1. orthorhombic Lu-Fe-Co compound LuFeCo in No. 74: r2SCAN signed spin polarisation of the current (majority +, minority −) 28 %, lowest intraband plasma frequency over all polarization directions 3.55 eV, maximum plasma frequency over all directions 4.07 eV, ρ_0λ 16.1 10⁻¹⁶ Ω m², ρλ figure of merit along the optimum axis 12.8 10⁻¹⁶ Ω m², resistivity times electron mean free path along the axis where the product is largest 18.7 10⁻¹⁶ Ω m²
2. monoclinic ordered Ta0.75Nb0.25MnCo2Sb2 in No. 5: r2SCAN bulk elastic modulus 143 GPa
3. tetragonal Zr-Cd compound Zr2Cd3 in No. 139: r2SCAN (remark: the magnetic order is undecided) site magnetic moment (max.) 0.51 Bohr magnetons, magnetization 0.16 T, magnitude of the spin polarisation of the Fermi-level density of states 20 %, energetic preference for ferromagnetism over the lowest-lying alternative ordering 1 meV per magnetic atom
4. orthorhombic copper chromium hafnium sulfide CuCrHfS4 in No. 74: HSE06 theoretical smallest direct band-gap energy E_g,dir 1.11 eV, theoretical fundamental gap including spin–orbit effects 1.11 eV
5. TiSiO4 in F-43m: r2SCAN formation enthalpy -3.1 eV per atom
6. rhombohedral nickel aluminum selenide Ni2Al4Se(0001) in No. 166: r2SCAN E_vac − E_F 5.1 eV
7. half-Heusler RuTiSb: r2SCAN bulk elastic modulus 153 GPa
8. trigonal ordered Hf0.5Zr0.5Se1.5S0.5 in No. 156: the study of doping limits (r2SCAN+rVV10, against HSE06's band edges) depth of the n-type pinning level below the bottom of the conduction band -0.96 eV
9. CsSrBr3 in Pnma, (010) surface: r2SCAN specific surface energy 0.2 J/m2
10. tetragonal lithium yttrium cobalt carbide Li2Y3CoC3(0 0 1) in No. 131: PET-MAD MLIP molecular adsorption energy of N2 (MLIP-relaxed structures) -1.00 eV
11. TiMnIrAl in I-4m2: r2SCAN D_calc 9.28 g/cm3, formation energy with respect to competing phases -16 meV/atom, cohesive energy E_c 5.40 eV per atom
12. monoclinic lithium mercury aluminum oxide LiHg2AlO4 in No. 13: PBEsol shear modulus 17 GPa, Young's modulus E 46 GPa
13. CdZnO2 in R-3m, (11-26) surface: r2SCAN specific surface energy 0.9 J/m2
14. rock-salt LaAs in Fm-3m: HSE06 theoretical E_gap 0.0 eV
15. cubic cerium zirconium oxide Ce3ZrO8 in No. 221: r2SCAN magnetic moment 0.0 Bohr magnetons per atom
16. orthorhombic RhVO4 (rhodium vanadate) in No. 63: HSE06 theoretical E_gap 2.1 eV